Calculated properties

Calculations on La_Zr–Nb_Zr in monoclinic ZrO2 [P2_1/c, No. 14] (charge +1, spin 1/2, about C1 symmetry, nucleus: Zr with 7 O at 2.01 to 2.50 Å, 2.21 Å from the atom with the most spin) with r2SCAN on HSE06 geometries (remark: a lower, rearranged state exists; the isotropic part is numerically unsure by about 3 MHz; the isotropic part lacks core polarization; in a test radical the isotropic part was over 25% off the all-electron value) yield an isotropic hyperfine parameter a for zirconium-91 of 12.6 MHz.